[r²SCAN] AgAuS2 (P-1): unit-cell edge length a = 3.524 Å, cell parameter along the b axis = 4.316 Å, lattice constant c = 6.502 Å
[GGA-PBEsol] EuCa6 (R-3): unit-cell edge length a = 16.13 Å, lattice constant c = 3.714 Å, ρ = 2.335 g/cm³, average nearest-neighbor distance ⟨d_NN⟩ = 3.714 Å, mean Eu–neighbor distance (8 nearest neighbors) = 3.724 Å
[r²SCAN] TiPd7 (Fm-3m): unit-cell edge length a = 7.817 Å
[r²SCAN] Nb5Si3 (Fmmm), vanadium-for-niobium substitution (4-fold site), 1/20 substitution: unit-cell edge length a = 9.261 Å, cell parameter along the b axis = 9.263 Å, lattice constant c = 11.89 Å, mean dopant–neighbour distance over the 4 closest atoms = 2.515 Å, volume change per atom = -1.018 %
[r²SCAN] W9MoSi17 (C2): unit-cell edge length a = 13.88 Å, cell parameter along the b axis = 8.024 Å, lattice constant c = 8.076 Å
[HSE06] MgHfTi2O7 (C2), Cl_O defect (site 1 of 4), 1/21 substitution: unit-cell edge length a = 6.364 Å, cell parameter along the b axis = 8.892 Å, lattice constant c = 5.235 Å, mean dopant–neighbour distance over the 3 closest atoms = 2.497 Å, volume change per atom = 2.115 %
[r²SCAN] anti-CdI2-type Ta2C: unit-cell edge length a = 3.109 Å, lattice constant c = 4.944 Å; vs lab value: a = 3.104, c = 4.939 Å (anti-CdI2 type, neutron powder diffraction)
[r²SCAN] BeAg2SiS4 (I-4), Ga_Si defect, 1/5 substitution: unit-cell edge length a = 5.624 Å, lattice constant c = 9.729 Å, mean dopant–neighbour distance over the 4 closest atoms = 2.272 Å, volume change per atom = 0.652 %
[GGA-PBEsol] Ni13Al3 (Amm2), Si_Al defect (next to 2 Al and 10 Ni), 1/6 substitution: unit-cell edge length a = 5.052 Å, cell parameter along the b axis = 7.987 Å, lattice constant c = 8.544 Å, mean dopant–neighbour distance over the 12 closest atoms = 2.478 Å, volume change per atom = -0.591 %
[r²SCAN] Na2AgSbBr6 (R3): unit-cell edge length a = 7.292 Å, lattice constant c = 19.64 Å
[r²SCAN] La5AgSe8 (I-4), Sb substituting for Se (site 1 of 2), 1 in 16: unit-cell edge length a = 9.060 Å, lattice constant c = 9.238 Å, mean dopant–neighbour distance over the 9 closest atoms = 3.321 Å, volume change per atom = 1.421 %
[r²SCAN] gamma2-Mn5Al8 (R3m), Si substituting for Mn (next to 6 Al and 6 Mn), 1 in 10: unit-cell edge length a = 13.00 Å, lattice constant c = 7.695 Å, mean dopant–neighbour distance over the 12 closest atoms = 2.616 Å, volume change per atom = 1.407 %
[r²SCAN] RuAlO4 (P21/c), N_O defect (next to 2 Al and 1 Ru), 1/24 substitution (remark: doubtful): unit-cell edge length a = 5.342 Å, cell parameter along the b axis = 4.504 Å, lattice constant c = 5.362 Å, mean dopant–neighbour distance over the 3 closest atoms = 1.959 Å, volume change per atom = -0.258 %
[HSE06] MgAl2S2Se2 (P1): unit-cell edge length a = 5.647 Å, cell parameter along the b axis = 5.681 Å, lattice constant c = 6.518 Å, ρ = 2.975 g/cm³, average nearest-neighbor distance ⟨d_NN⟩ = 2.328 Å, mean Al–neighbor distance (4 nearest neighbors) = 2.328 Å
[GGA-PBEsol] Ni2InO4 (I41/amd), Mn substituting for Ni, 1 in 8: unit-cell edge length a = 5.997 Å, lattice constant c = 8.485 Å, mean dopant–neighbour distance over the 6 closest atoms = 1.916 Å, volume change per atom = 0.945 %
[r²SCAN] V4SnC2Se (P-6m2): unit-cell edge length a = 3.149 Å, lattice constant c = 11.97 Å